Simulation summary

Crystal & Space group & Case & Theory & Result \\
\hline
scheelite-type KO₄I & - & - & PBEsol & electron effective mass 0.71 m0 \\
Li₂Fe₃NbO₈ & Cc & - & PBE+U & a 6.003 Å; lattice parameter b 10.38 Å; c 9.740 Å; cell angle beta (conventional cell) 90.00 degrees \\
InGa2Al2Sb5 & R3m & +3.6% shear strain between [11-20] and [1-100] & PBEsol & average nearest-neighbor distance ⟨d_NN⟩ 2.667 Å; smallest first-neighbour distance of indium 2.749 Å; maximum distance from In to its first-shell neighbors 2.814 Å \\
NaLi₂CuS₂ & P6̄m2 & - & PET-OMat-S (machine-learned potential) & ΔE_f -0.74 eV atom⁻¹ \\